## NbO2I, Br dopant on an I site (Br(I)) in a sheet, 25% Br substitution
DFT-PBEsol results
remark: doubtful
conduction band minimum below the vacuum level: 5.13 eV

## Ti6CoSe2 (No. 189)
DFT-PBEsol results
remark: without LO-TO splitting
ω_max(Γ): 319 cm^-1

## Hf2ZrN2 (R3m), neutral Hf vacancy (site 2 of 2), 35-atom cell
DFT-PBEsol results
remark: doubtful: the average over energy may be far from the value at the Fermi level itself, and can even change the other way
electronic density of states near the Fermi level (within about 0.4 eV): 0.557 states/eV per atom

## (11-20) TaMo5 surface (No. 164), 4.5 Å thick layer
r2SCAN+SOC results
electronic density of states near the Fermi level (within about 0.2 eV): 1.130 states/eV per atom

## Hf3Si, (100) film, about 11 Å thick, with Mn for the outermost Hf
DFT-HSE06 results
net spin moment: 0.21 Bohr magnetons per atom

## Mg3Sc3CuGe2 (No. 189)
vdW-DF-cx results
remark: doubtful: it includes the strain energy of another functional's geometry
formation energy from the elements: -0.53 eV per atom

## YAu2 (I4/mmm), Cd substituting for Au, 1 in 18
PET-OMat-S (machine-learned potential) results
ΔE_sub: 0.77 eV

## YB6 (No. 221), Pd dopant on an Y site (Pd(Y)), substituted fraction x = 1/4
DFT-PBEsol results
electronic density of states near the Fermi level (within about 0.4 eV): 0.101 states/eV per atom

## Eu2Ti2O5 (No. 123)
DFT-HSE06 results
electronic density of states near the Fermi level (within about 0.4 eV): 0.168 states/eV per atom
spin polarisation in the vicinity of the Fermi level: 35.70 %
maximum spin magnetic moment on a single atom: 6.911 μB

## IrRhGa8Al2 (No. 97)
DFT-r2SCAN results
B_0: 107 GPa

## Y3Si2 (P4/mbm), neutral Y vacancy (6-fold site), 30-atom cell
DFT-r2SCAN results
average outward displacement of the defect's nearest neighbors: 0.103 Å
greatest distance moved by any host atom: 0.205 Å

## (010) YbF3 surface (No. 62), 13.5 Å thick layer
DFT-PBEsol results
mean nearest-neighbor separation: 2.197 Å
separation of the film's two opposite outermost atomic planes: 12.61 Å
minimum atomic pair distance r_min: 2.159 Å